DFT results

When MgCuS$_2$ (P$\bar{4}$m2) is calculated with PET-OMat-S (machine-learned potential), the shear modulus (Hill average) is 11.17 GPa, the Young's modulus (Hill average) is 31.70 GPa, the elastic constant C11 is 94.23 GPa, the elastic constant C12 is 43.47 GPa, the elastic constant C13 is 61.77 GPa and the elastic constant C33 is 68.46 GPa.